[harmonic transition-state theory on optB88-vdW//rev-vdW-DF2] the reaction HCOOH* + O* → HCOO* + OH* on Mo(110) precovered with 6.2 O per nm², 1.12 nm² cell (remark: the same calculation in rev-vdW-DF2 missed its lab check on clean surfaces' barriers; the layer rearranges into a higher form than its reference, and a lower one may exist): base-10 logarithm of the per-site forward rate constant in s⁻¹ at 200 °C and unit coverages = 12.3, base-10 logarithm of the per-site forward rate constant in s⁻¹ at 300 °C and unit coverages = 12.4, base-10 logarithm of the per-site forward rate constant in s⁻¹ at 400 °C and unit coverages = 12.5, log10 of the reverse reaction rate per site in s⁻¹ at unit coverages and 300 °C = 7.8
[harmonic transition-state theory on rev-vdW-DF2] CH3N(CH3)CH2CHN(CH2)CH3(ads) → CH3N(CH3)CH2CHN(CH2)CH2(ads) + H(ads) on Si-terminated NiSi2(111) (remark: this method missed its lab check on barriers; the barrier may be too low, as DFT didn't follow the whole path): log10 k_f(200 °C) in s⁻¹ = 5.0, log10 k_f(300 °C) in s⁻¹ = 6.4, log10 k_f(400 °C) in s⁻¹ = 7.4, log10 of the reverse reaction rate per site in s⁻¹ at unit coverages and 300 °C = 3.3
[harmonic transition-state theory on RPBE//rev-vdW-DF2] the reaction CHC* → C2* + H* on Al/Sc-terminated Al3Sc(111) (remark: the surface itself rearranges): log10 k_f(200 °C) in s⁻¹ = 3.9, log10 k_f(300 °C) in s⁻¹ = 5.5, log10 k_f(400 °C) in s⁻¹ = 6.7, log10 of the reverse reaction rate per site in s⁻¹ at unit coverages and 300 °C = 3.9
[harmonic transition-state theory on rev-vdW-DF2] bond scission of adsorbed Mo(C6H6)2 that gives Mo(C6H6)* and C6H6* on Si-terminated MoSi2(112) with the tetragonal crystal structure (remark: this method missed its lab check on barriers; the path may rise further; only an estimate, as no saddle converged): log10 k_f(200 °C) in s⁻¹ = -8.3, log10 k_f(300 °C) in s⁻¹ = -4.6, log10 k_f(400 °C) in s⁻¹ = -1.9, log10 of the reverse reaction rate per site in s⁻¹ at unit coverages and 300 °C = -31.8, log10 of the reactive sticking coefficient at 300 °C = -12.9
[harmonic transition-state theory on r²SCAN+rVV10//rev-vdW-DF2] CH2N(ad) → CH2(ad) + N(ad) on β-Mo2N(001) (Mo/N-terminated) (remark: the same calculation in rev-vdW-DF2 missed its lab check on barriers): log10 k_f(200 °C) in s⁻¹ = -0.1, log10 k_f(300 °C) in s⁻¹ = 2.3, log10 k_f(400 °C) in s⁻¹ = 3.9, log10 of the reverse reaction rate per site in s⁻¹ at unit coverages and 300 °C = -2.5
[harmonic transition-state theory on RPBE//rev-vdW-DF2] H elimination from cyclo[CH2CH2CHCHCH]* to give CpH* and H* on the Al/Ni-terminated (110) facet of NiAl: log10 k_f(200 °C) in s⁻¹ = 8.3, log10 k_f(300 °C) in s⁻¹ = 9.3, log10 k_f(400 °C) in s⁻¹ = 9.9, log10 of the reverse reaction rate per site in s⁻¹ at unit coverages and 300 °C = 9.5
[harmonic transition-state theory on RPBE//rev-vdW-DF2] Ti(CH3)Cl(ads) → TiCl(ads) + CH3(ads) on mixed-terminated (N/Ti) TiN(100): log10 k_f(200 °C) in s⁻¹ = -3.0, log10 k_f(300 °C) in s⁻¹ = -0.1, log10 k_f(400 °C) in s⁻¹ = 1.9, log10 of the reverse reaction rate per site in s⁻¹ at unit coverages and 300 °C = 9.8
[harmonic transition-state theory on RPBE//rev-vdW-DF2] the reaction CH3CH* → CH3C* + H* on Ru(10-15): log10 k_f(200 °C) in s⁻¹ = 10.2, log10 k_f(300 °C) in s⁻¹ = 10.6, log10 k_f(400 °C) in s⁻¹ = 11.0, log10 of the reverse reaction rate per site in s⁻¹ at unit coverages and 300 °C = 6.9
[harmonic transition-state theory on r²SCAN+rVV10//rev-vdW-DF2] CH3NH* → CH3* + NH* on the Ni/Si-terminated NiSi(010) surface (b < a < c) (remark: the same calculation in rev-vdW-DF2 missed its lab check on barriers): log10 k_f(200 °C) in s⁻¹ = -6.0, log10 k_f(300 °C) in s⁻¹ = -2.7, log10 k_f(400 °C) in s⁻¹ = -0.3, log10 of the reverse reaction rate per site in s⁻¹ at unit coverages and 300 °C = -12.8
[harmonic transition-state theory on r²SCAN+rVV10//rev-vdW-DF2] reaction cyclo[CCHCHCHCH]* → cyclo[CCCHCHCH]* + H* on Al-terminated Al3Ti(110) (remark: the same calculation in rev-vdW-DF2 missed its lab check on barriers): log10 k_f(200 °C) in s⁻¹ = 3.1, log10 k_f(300 °C) in s⁻¹ = 4.8, log10 k_f(400 °C) in s⁻¹ = 6.0, log10 of the reverse reaction rate per site in s⁻¹ at unit coverages and 300 °C = 2.6
[harmonic transition-state theory on rev-vdW-DF2] CH3CH2CH2C(ads) → CH3CH2CHC(ads) + H(ads) on Al-terminated RuAl(100) (remark: this method missed its lab check on barriers): log10 k_f(200 °C) in s⁻¹ = 8.0, log10 k_f(300 °C) in s⁻¹ = 8.8, log10 k_f(400 °C) in s⁻¹ = 9.5, log10 of the reverse reaction rate per site in s⁻¹ at unit coverages and 300 °C = 8.4
[harmonic transition-state theory on RPBE//rev-vdW-DF2] elementary step SiH3CH3* + * → CH3* + SiH3* on Si-terminated Mo3Si(110): log10 k_f(200 °C) in s⁻¹ = 2.2, log10 k_f(300 °C) in s⁻¹ = 3.9, log10 k_f(400 °C) in s⁻¹ = 5.2, log10 of the reverse reaction rate per site in s⁻¹ at unit coverages and 300 °C = 4.9, log10 of the reactive sticking coefficient at 300 °C = -6.6
[harmonic transition-state theory on RPBE//rev-vdW-DF2] Nb(CH3)2Cl2(ads) → Nb(CH3)2Cl(ads) + Cl(ads) on Si-terminated NbSi2(10-12) (remark: the surface itself rearranges; the barrier may be far too high, as the path may not begin at the reactant's lowest pose): log10 k_f(200 °C) in s⁻¹ = 6.1, log10 k_f(300 °C) in s⁻¹ = 7.3, log10 k_f(400 °C) in s⁻¹ = 8.1, log10 of the reverse reaction rate per site in s⁻¹ at unit coverages and 300 °C = 0.4
[harmonic transition-state theory on optB88-vdW//rev-vdW-DF2] reaction SiH3SiHSiH3* → SiH3SiH* + SiH3* on Si/Ti-terminated C54-TiSi2(131) (axes a < b < c) (remark: the same calculation in rev-vdW-DF2 missed its lab check on barriers; the saddle has no imaginary mode on a rigid slab; the barrier may be too low, as DFT didn't follow the whole path): log10 k_f(200 °C) in s⁻¹ = 12.1, log10 k_f(300 °C) in s⁻¹ = 12.2, log10 k_f(400 °C) in s⁻¹ = 12.3
[harmonic transition-state theory on RPBE//rev-vdW-DF2] elementary step cyclo[CCH2CH2CHCHCHCH2CH]* + O* -> cyclo[CCCH2CH2CHCHCHCH2]* + OH* on the Rh(211) surface: base-10 logarithm of the per-site forward rate constant in s⁻¹ at 200 °C and unit coverages = 1.4, base-10 logarithm of the per-site forward rate constant in s⁻¹ at 300 °C and unit coverages = 3.4, base-10 logarithm of the per-site forward rate constant in s⁻¹ at 400 °C and unit coverages = 4.9, log10 of the reverse reaction rate per site in s⁻¹ at unit coverages and 300 °C = -0.9
[harmonic transition-state theory on RPBE//rev-vdW-DF2] dissociation of adsorbed SiHI2 into adsorbed SiI2 and H on the Co/Si-terminated CoSi2(110) surface: log10 k_f(200 °C) in s⁻¹ = 12.7, log10 k_f(300 °C) in s⁻¹ = 12.8, log10 k_f(400 °C) in s⁻¹ = 12.9
[harmonic transition-state theory on RPBE//rev-vdW-DF2] SiCl(a) → Cl(a) + Si(a) dissociation step on the Cu(111) facet: log10 k_f(200 °C) in s⁻¹ = 3.3, log10 k_f(300 °C) in s⁻¹ = 4.9, log10 k_f(400 °C) in s⁻¹ = 6.1, log10 of the reverse reaction rate per site in s⁻¹ at unit coverages and 300 °C = 10.4
[harmonic transition-state theory on rev-vdW-DF2] Ir(CH2CHCHCH2)* + O* → Ir* + CH2CHCHCH2O* on Ir(211) (remark: this method missed its lab check on barriers; the saddle is only one stage's, and another may be higher; a much lower path may exist; DFT didn't follow the whole path): base-10 logarithm of the per-site forward rate constant in s⁻¹ at 200 °C and unit coverages = -17.5, base-10 logarithm of the per-site forward rate constant in s⁻¹ at 300 °C and unit coverages = -12.3, base-10 logarithm of the per-site forward rate constant in s⁻¹ at 400 °C and unit coverages = -8.6, log10 of the reverse reaction rate per site in s⁻¹ at unit coverages and 300 °C = -4.8
[harmonic transition-state theory on optB88-vdW//rev-vdW-DF2] dissociation of adsorbed CH3CHNCH3 into adsorbed CH3CNCH3 and H on the Al/Ir-terminated IrAl(110) surface (remark: the same calculation in rev-vdW-DF2 missed its lab check on barriers): log10 k_f(200 °C) in s⁻¹ = 8.2, log10 k_f(300 °C) in s⁻¹ = 9.2, log10 k_f(400 °C) in s⁻¹ = 9.9, log10 of the reverse reaction rate per site in s⁻¹ at unit coverages and 300 °C = 2.2, log10 of the reactive sticking coefficient at 300 °C = 0.0
[harmonic transition-state theory on RPBE//rev-vdW-DF2] reaction Al(acac)Cl2* → Al(acac)Cl* + Cl* on Al-terminated θ-CuAl2(001), acac: acetylacetonate (remark: an adsorbate has partly split): log10 k_f(200 °C) in s⁻¹ = 10.3, log10 k_f(300 °C) in s⁻¹ = 10.7, log10 k_f(400 °C) in s⁻¹ = 11.0
[harmonic transition-state theory on RPBE//rev-vdW-DF2] loss of hydrogen from SiHN(C(CH3)(NCH3))(CH3)* to yield SiN(C(CH3)(NCH3))(CH3)* and H* on the Si-terminated (011) facet of IrSi (Miller indices for a unit cell with b < a < c): log10 k_f(200 °C) in s⁻¹ = 8.5, log10 k_f(300 °C) in s⁻¹ = 9.3, log10 k_f(400 °C) in s⁻¹ = 9.9, log10 of the reverse reaction rate per site in s⁻¹ at unit coverages and 300 °C = 6.4
[harmonic transition-state theory on RPBE//rev-vdW-DF2] the reaction Ti(C2H5)Br3* + H* → TiBr3* + C2H6* on Al-terminated γ-TiAl(110) (remark: a much lower path may exist): base-10 logarithm of the per-site forward rate constant in s⁻¹ at 200 °C and unit coverages = 1.8, base-10 logarithm of the per-site forward rate constant in s⁻¹ at 300 °C and unit coverages = 3.9, base-10 logarithm of the per-site forward rate constant in s⁻¹ at 400 °C and unit coverages = 5.3
[harmonic transition-state theory on optB88-vdW//rev-vdW-DF2] reaction cyclo[CH2CH2CH2CH2CH]* → cyclo[CH2CH2CH2CHCH]* + H* on Al-terminated Al3Ta(110) (remark: the same calculation in rev-vdW-DF2 missed its lab check on barriers): log10 k_f(200 °C) in s⁻¹ = 3.3, log10 k_f(300 °C) in s⁻¹ = 5.0, log10 k_f(400 °C) in s⁻¹ = 6.2, log10 of the reverse reaction rate per site in s⁻¹ at unit coverages and 300 °C = 10.2
[harmonic transition-state theory on optB88-vdW//rev-vdW-DF2] dissociation of adsorbed CH3C(CH)CH2 into adsorbed CH2C(CH)CH2 and H on the Al/Rh-terminated RhAl(110) surface (remark: the same calculation in rev-vdW-DF2 missed its lab check on barriers): log10 k_f(200 °C) in s⁻¹ = 4.0, log10 k_f(300 °C) in s⁻¹ = 5.5, log10 k_f(400 °C) in s⁻¹ = 6.5, log10 of the reverse reaction rate per site in s⁻¹ at unit coverages and 300 °C = 8.8